Relaxed structures from a DFT study of interstitial H near the interface of SiO2 on the polar faces of Al0.25Ga0.75N

They can include metastable forms and reference structures, such as a clean host or a free molecule. Learned potentials proposed many of the starting structures, and made any amorphous part.

A periodic cell (Al40Ga118H13N150O146Si66, charge +1), relaxed in HSE06:
533
Lattice="11.0371 11.4701 0 -11.9201 11.4701 0 0.8757 -0.6175 24.9292" pbc="T T T"
N -2.983 7.177 0.496
N -9.176 8.835 0.457
N 2.302 8.836 0.458
N -3.425 18.647 0.501
N -6.854 11.061 0.601
N 4.624 11.06 0.601
N -2.075 4.155 0.694
N 3.297 5.713 0.731
N 0.163 6.443 0.718
N -6.056 7.93 0.699
N 5.424 7.93 0.701
N -2.516 15.626 0.699
N 2.854 17.183 0.731
N -0.278 17.913 0.72
N -5.679 16.36 0.759
N 5.799 16.36 0.754
N -1.106 1.133 0.942
N 1.036 3.391 0.861
N -0.721 9.561 0.856
N -3.694 10.318 0.859
N 7.783 10.318 0.86
N -10.036 11.881 0.878
N 1.441 11.882 0.882
N -1.548 12.603 0.945
N -4.695 13.373 0.884
N 6.783 13.372 0.88
N 0.593 14.861 0.865
N -1.163 21.031 0.855
N -7.785 14.162 0.965
N 3.693 14.161 0.965
Ga -1.183 7.71 1.238
Ga -7.383 9.297 1.222
Ga 4.094 9.297 1.224
Ga -1.624 19.18 1.241
Ga -0.323 4.696 1.346
Ga -3.449 5.405 1.254
Ga 1.922 7.031 1.274
Ga -4.258 8.508 1.312
Ga 7.22 8.51 1.316
Al -10.423 10.061 1.286
Al 1.055 10.062 1.288
Ga -8.173 12.315 1.321
Ga 3.305 12.315 1.322
Ga -3.891 16.876 1.259
Ga 1.482 18.5 1.274
Ga -2.467 2.392 1.413
Ga 2.789 3.971 1.433
Al 5.02 6.171 1.384
Al -1.99 10.852 1.443
Al 9.488 10.854 1.441
Ga -5.126 11.552 1.358
Ga 6.351 11.553 1.359
Ga -2.907 13.862 1.417
Ga 2.347 15.44 1.435
Ga -0.765 16.166 1.35
Al 4.579 17.64 1.382
Al 0.594 1.652 1.464
Al 0.152 13.122 1.468
Ga -6.011 14.638 1.511
Ga 5.468 14.638 1.508
N -3.443 5.45 3.244
N -1.204 7.72 3.218
N -7.371 9.226 3.225
N 4.107 9.226 3.227
N 1.104 9.982 3.207
N -1.646 19.189 3.221
N 0.662 21.451 3.205
N 0.628 1.644 3.328
N -0.309 4.691 3.291
N 5.007 6.218 3.286
N 1.973 7.013 3.262
N -4.318 8.483 3.261
N 7.16 8.483 3.265
N -2.033 10.794 3.317
N 9.445 10.794 3.315
N -5.145 11.558 3.31
N 6.333 11.558 3.309
N -8.192 12.324 3.294
N 3.286 12.324 3.295
N 0.186 13.114 3.332
N -0.751 16.161 3.297
N -3.885 16.92 3.25
N 4.565 17.688 3.283
N 1.531 18.482 3.263
N 2.808 3.998 3.367
N -2.945 13.876 3.361
N 8.532 13.876 3.356
N -6.011 14.676 3.424
N 5.468 14.675 3.419
N 2.366 15.467 3.37
Ga 1.03 3.438 3.945
Ga -2.087 4.211 3.924
Al 3.261 5.75 3.91
Ga 0.165 6.482 3.875
Ga -2.965 7.221 3.893
Al -6.054 7.987 3.863
Al 5.423 7.988 3.866
Al 2.385 8.758 3.884
Ga -0.695 9.499 3.861
Ga -3.818 10.272 3.914
Ga 7.66 10.274 3.914
Ga -6.904 11.019 3.917
Ga 4.574 11.019 3.92
Ga -9.969 11.797 3.874
Ga 1.51 11.796 3.877
Ga -1.595 12.593 3.929
Ga 9.882 12.594 3.925
Ga -7.799 14.125 3.947
Ga 3.682 14.124 3.948
Ga 0.59 14.907 3.949
Ga -2.529 15.681 3.929
Al -5.6 16.447 3.924
Al 5.88 16.446 3.92
Al 2.822 17.219 3.91
Ga -0.275 17.952 3.876
Ga -3.407 18.692 3.896
Al 1.944 20.228 3.882
Ga -1.137 20.971 3.858
Ga -4.709 13.342 3.97
Ga 6.769 13.343 3.969
N 3.232 5.756 5.814
N -2.955 7.245 5.847
N -6.061 8.025 5.776
N 5.415 8.026 5.78
N 2.404 8.738 5.814
N -0.703 9.512 5.812
N -9.982 11.809 5.822
N 1.498 11.809 5.825
N -5.595 16.444 5.823
N 5.886 16.443 5.817
N 2.793 17.225 5.815
N 1.964 20.207 5.811
N -1.147 20.981 5.808
N 0.995 3.445 5.877
N -2.037 4.215 5.872
N 0.186 6.452 5.851
N -3.854 10.308 5.873
N 7.623 10.309 5.874
N -6.88 11.008 5.885
N 4.598 11.007 5.887
N -1.601 12.582 5.867
N 9.876 12.582 5.861
N -4.727 13.309 5.908
N 6.75 13.309 5.905
N -7.808 14.119 5.889
N 3.674 14.118 5.889
N 0.554 14.914 5.883
N -2.48 15.685 5.88
N -0.255 17.921 5.856
N -3.398 18.716 5.853
Al -0.296 4.696 6.448
Al 1.927 6.982 6.419
Al -7.333 9.252 6.439
Al 4.142 9.254 6.446
Ga 1.056 10.03 6.449
Ga -2.047 10.779 6.441
Ga 9.431 10.782 6.438
Ga 8.54 13.868 6.45
Ga 2.342 15.427 6.448
Al 1.489 18.451 6.417
Ga -1.617 19.215 6.449
Ga 0.613 21.5 6.439
Ga 0.614 1.623 6.46
Ga 2.779 3.959 6.451
Ga -3.398 5.463 6.512
Ga 5.007 6.25 6.493
Ga -1.176 7.742 6.452
Ga -4.302 8.505 6.489
Ga 7.172 8.51 6.488
Al -5.154 11.555 6.476
Al 6.324 11.558 6.479
Ga -8.222 12.309 6.471
Ga 3.258 12.31 6.474
Ga 0.176 13.09 6.465
Ga -2.937 13.866 6.453
Ga -6.026 14.655 6.479
Ga 5.457 14.658 6.484
Al -0.736 16.166 6.45
Ga -3.842 16.934 6.512
Ga 4.574 17.717 6.493
N -0.296 4.666 8.333
N 1.93 6.96 8.326
N -0.74 16.135 8.342
N 1.492 18.429 8.326
N 0.645 1.579 8.404
N 2.81 3.919 8.39
N -1.203 7.769 8.4
N -7.297 9.227 8.355
N 4.178 9.23 8.362
N 1.065 10.091 8.418
N -2.041 10.768 8.381
N 9.437 10.766 8.378
N -5.159 11.577 8.373
N 6.318 11.577 8.377
N -8.251 12.35 8.432
N 3.231 12.354 8.433
N 0.207 13.045 8.413
N -2.941 13.856 8.379
N 8.534 13.855 8.37
N -6.058 14.694 8.438
N 5.424 14.698 8.441
N 2.371 15.386 8.386
N -1.645 19.241 8.402
N 0.621 21.558 8.405
N -3.442 5.443 8.465
N 5.056 6.247 8.493
N -4.344 8.48 8.456
N 7.131 8.482 8.459
N -3.888 16.913 8.478
N 4.624 17.715 8.49
Ga 0.115 6.461 8.929
Ga 2.382 8.76 8.907
Al -7.807 14.144 8.929
Al 3.679 14.144 8.934
Ga -0.321 17.936 8.917
Ga 1.944 20.236 8.895
Ga 1.03 3.389 9.025
Ga -2.063 4.164 9.01
Ga 3.273 5.683 9.025
Ga -3.821 10.279 8.99
Ga 7.657 10.286 8.99
Ga -6.914 11.033 9.003
Ga 4.562 11.039 9.015
Al -9.977 11.833 9.015
Al 1.514 11.837 9.033
Ga -1.609 12.567 8.964
Ga 9.864 12.573 8.957
Ga -4.714 13.375 9.01
Ga 6.767 13.38 9.014
Ga 0.598 14.855 9.018
Ga -2.506 15.631 9.003
Ga 2.846 17.148 9.016
Ga -2.965 7.237 9.097
Al -6.053 8.005 9.142
Al 5.419 8.008 9.143
Ga -0.705 9.533 9.061
Al -5.616 16.418 9.111
Al 5.883 16.42 9.131
Ga -3.408 18.72 9.08
Ga -1.145 21.01 9.058
N 2.359 8.687 10.847
N -7.835 14.184 10.773
N 3.645 14.191 10.775
N -0.279 17.959 10.848
N 1.92 20.162 10.832
N -2.044 4.102 10.922
N 0.153 6.485 10.852
N -3.789 10.293 10.908
N 7.696 10.287 10.91
N -1.622 12.589 10.872
N 9.854 12.583 10.861
N -2.495 15.586 10.946
N 0.993 3.305 10.972
N 3.204 5.72 11.02
N -2.945 7.24 11.038
N -6.95 11.015 10.999
N 4.531 11.018 11.005
N -9.951 11.843 10.965
N 1.544 11.855 10.99
N -4.663 13.383 10.96
N 6.814 13.381 10.965
N 0.55 14.78 10.969
N 2.768 17.189 11.002
N -3.385 18.71 11.04
N -6.134 8.078 11.136
N 5.343 8.076 11.141
N -0.659 9.578 11.062
N -5.617 16.397 11.088
N 5.876 16.399 11.095
Al 1.449 18.426 11.127
N -1.096 21.044 11.064
Al 1.871 6.951 11.162
Ga -8.154 12.44 11.401
Al 0.54 1.536 11.534
Ga -0.281 4.671 11.513
Ga -10.305 10.041 11.548
Ga 1.165 10.044 11.53
Ga -2.052 10.828 11.522
Ga 9.433 10.835 11.529
Ga -5.132 11.58 11.508
Ga 6.351 11.583 11.508
Ga 3.357 12.461 11.473
Al 0.107 13.01 11.545
Al -2.902 13.826 11.54
Al 8.582 13.837 11.54
Ga -0.707 16.146 11.465
Ga -3.784 16.885 11.528
Ga 2.743 3.882 11.647
Al -7.537 9.326 11.648
Ga -6.103 14.536 11.572
Ga 5.384 14.55 11.574
Ga 2.315 15.361 11.637
Ga -3.313 5.405 11.659
Ga -1.15 7.733 11.729
Ga -4.258 8.541 11.673
Ga 7.21 8.553 11.673
Al 3.939 9.335 11.659
Ga -1.576 19.218 11.71
Ga 4.962 6.223 11.796
Ga 4.537 17.686 11.792
O 4.654 13.474 13.034
O 0.239 0.933 13.147
O -8.789 9.709 13.101
O 2.731 9.703 13.115
O -6.773 13.531 13.055
H 2.811 3.767 13.169
O -0.082 5.148 13.246
H -0.935 7.85 13.246
O -0.208 12.453 13.17
O -2.6 13.649 13.242
O 8.882 13.598 13.23
H 2.333 15.258 13.164
O -0.605 16.631 13.215
H -1.405 19.295 13.237
O -4.989 11.401 13.277
O 6.491 11.368 13.273
O -2.766 5.257 13.371
O -3.935 8.93 13.436
O 7.548 8.901 13.446
O -3.276 16.748 13.426
O 5.057 6.057 13.635
O 4.531 17.532 13.62
O 9.088 11.038 13.707
O -2.403 11.072 13.712
Si 9.868 12.549 13.936
Si -1.626 12.574 13.939
Si -3.98 10.418 14.024
Si 7.51 10.401 14.023
H -3.976 16.962 14.074
Si -1.379 5.238 14.183
Si -1.766 16.717 14.262
Si 4.788 13.751 14.643
O 3.34 7.693 14.669
Si -8.474 9.286 14.69
Si 3.04 9.269 14.697
Si -6.68 13.765 14.659
O 2.85 19.18 14.679
O -5.509 14.916 14.85
O 5.957 14.895 14.783
O -7.111 10.093 14.93
Si 4.187 6.344 14.97
O 4.406 10.059 14.956
Si 3.71 17.831 14.972
O 3.311 14.186 15.149
O -1.288 3.996 15.208
O 3.039 5.217 15.206
O -1.37 6.545 15.174
O -8.156 14.184 15.167
O 2.563 16.698 15.235
O -1.857 18.043 15.186
O -1.73 15.486 15.262
O -0.82 1.456 15.465
O -4.555 10.474 15.546
O 6.949 10.475 15.548
O -1.295 12.942 15.479
O -6.26 12.508 15.568
O 5.204 12.495 15.556
O 1.186 3.233 15.694
O 0.732 14.705 15.68
Si 2.715 3.752 15.82
O -9.618 9.549 15.805
O 1.895 9.525 15.812
Si 2.273 15.218 15.823
O -3.707 5.582 15.899
Si -6.092 10.932 15.859
Si 5.409 10.931 15.867
O -4.146 17.034 15.852
Si -0.385 2.946 15.999
Si -0.816 14.401 16.034
Si 6.701 15.54 16.079
Si -4.786 15.509 16.167
O 5.093 6.523 16.349
O -6.416 6.557 16.335
Si -2.514 6.661 16.291
Si -2.976 18.141 16.344
O -2.823 8.258 16.523
O 8.629 8.249 16.576
O -0.546 9.652 16.652
O 7.72 14.476 16.74
O -1.015 21.113 16.661
O -3.728 14.482 16.795
Si 0.981 9.386 17.162
O 5.51 15.729 17.163
Si 0.521 20.865 17.163
O -5.943 15.723 17.261
O 3.016 3.835 17.382
Si -1.992 9.382 17.358
Si 9.469 9.398 17.388
O -6.559 10.586 17.356
O 4.962 10.593 17.372
O 2.539 15.262 17.391
O -0.833 3.041 17.563
O -2.856 10.733 17.64
O -1.252 14.512 17.598
Si 5.601 5.761 17.719
O -1.998 6.174 17.745
O 8.596 10.734 17.663
Si 5.165 17.224 17.672
O -2.446 17.591 17.755
O 1.086 7.934 17.919
O 0.633 19.408 17.915
Si -2.384 2.961 18.075
Si -2.796 14.418 18.134
O -10.048 10.541 18.226
O 1.448 10.536 18.226
O -4.544 6.271 18.496
O 6.957 6.274 18.505
O 3.959 17.1 18.729
Si 3.139 4.621 18.763
O 4.399 5.654 18.77
Si 2.698 16.081 18.752
Si -3.032 5.773 18.925
O -1.589 8.901 18.853
Si -6.524 11.021 18.912
Si 4.956 11.025 18.928
O -2.987 13.037 18.91
O 8.463 13.058 18.881
O -2.038 20.382 18.876
O 1.834 5.544 18.981
Si -3.426 11.491 18.977
Si 8.041 11.516 18.997
O 1.395 17.016 18.969
Si -3.466 17.227 18.969
O -2.871 4.161 19.062
O -7.412 12.367 19.115
O 4.058 12.365 19.117
O -3.294 15.619 19.119
O -5 11.419 19.179
O 6.473 11.419 19.235
Si 1.389 7.069 19.284
Si 0.956 18.541 19.277
O 3.401 3.429 19.802
O -7.006 9.737 19.795
O 4.459 9.734 19.795
Si -10.22 11.098 19.754
Si 1.254 11.093 19.751
O 2.951 14.9 19.809
O 2.119 1.174 19.957
O 2.619 7.812 20.015
O 1.669 12.641 19.956
O 2.188 19.286 20
Si -8.32 13.323 20.077
Si 3.149 13.322 20.078
Si -1.507 9.828 20.188
Si 9.974 9.848 20.208
O -0.279 10.865 20.165
O 11.209 10.873 20.183
O -2.559 6.49 20.286
O 0.109 6.885 20.279
O -2.809 10.759 20.281
O 8.683 10.792 20.297
O -2.985 17.975 20.301
O -0.323 18.365 20.279
Si -8.19 9.107 20.714
Si 3.278 9.107 20.72
O -9.319 10.26 20.793
O 2.149 10.259 20.801
Si -1.282 7.118 21.062
Si -1.704 18.604 21.078
O -1.412 8.711 21.328
O -1.844 20.194 21.342
O -7.569 13.364 21.5
O 3.9 13.359 21.502
O -6.124 11.223 22.106
O 5.348 11.22 22.109
O -7.834 8.656 22.238
O 3.643 8.661 22.244
O -1.38 6.46 22.569
Si -6.67 12.636 22.604
Si 4.803 12.634 22.604
O -1.81 17.937 22.579
O 5.366 4.208 23.236
O -5.331 8.638 23.181
O 6.153 8.638 23.18
O 4.922 15.678 23.235
O 0.004 4.287 23.299
O 1.57 7.311 23.261
O -0.438 15.757 23.302
O 1.13 18.78 23.259
O -1.264 1.922 23.391
O -2.693 4.104 23.398
O 2.768 4.704 23.355
O -4.077 6.259 23.409
O -5.482 13.419 23.383
O -1.708 13.393 23.396
O 5.993 13.418 23.38
O -3.133 15.578 23.401
O 2.324 16.172 23.358
O -4.514 17.73 23.41
O 1.553 0.87 23.521
Ga -5.452 10.377 23.539
Ga 6.024 10.376 23.54
O 1.11 12.344 23.526
O 4.683 6.617 23.56
O -2.742 8.331 23.578
O 8.739 8.331 23.581
Si 2.711 8.379 23.561
O -1.137 10.348 23.648
O 10.34 10.349 23.649
O -3.709 10.907 23.594
O 7.767 10.906 23.594
O 4.237 18.088 23.561
Si 2.273 19.846 23.558
Ga 1.205 5.571 23.692
Si -2.521 6.746 23.685
O -9.449 9.862 23.684
O 2.023 9.864 23.689
O -7.789 12.133 23.743
O 3.687 12.133 23.747
Ga -4.896 15.191 23.737
Ga 6.582 15.19 23.731
Ga 0.764 17.04 23.695
Si -2.959 18.217 23.691
Si -1.263 3.465 23.806
Si -1.705 14.935 23.811
Ga -0.193 0.593 23.891
Si 4.215 5.081 23.858
Si -5.325 7.236 23.853
Si 6.157 7.237 23.854
Ga -0.636 12.062 23.893
Si 3.772 16.55 23.859
Si -2.609 9.853 24.02
Si 8.868 9.854 24.022
Si -9.193 11.413 24.049
Si 2.283 11.415 24.053
H 1.94 2.754 24.766
H 0.1 9.044 24.766
H -3.856 12.726 24.789
H 7.621 12.724 24.786
H 1.496 14.223 24.771
H -0.342 20.512 24.765
H -6.813 13.58 24.882
H 4.662 13.58 24.882
